ordered Mg0.5Zn0.5Se0.75Te0.25 (space group Cm), (010) surface plane, d_slab = 10.4 Å; MACE-MPA-0 (machine-learned potential); surface energy: 0.33 J/m²